DFT results

Sr2PdPtP2 in Pc | r²SCAN | mean P-site bond distance (CN = 3): 2.424 angstrom
InPS in P21/m | r²SCAN | mean P-site bond distance (CN = 3): 2.406 angstrom